Calculated properties

## MgVO2 in C2/m, neutral Li_i, 32-atom cell, from the pure elements
optPBE-vdW results
remark: doubtful: it includes the strain energy of another functional's geometry
defect formation enthalpy ΔHf: 4.7 eV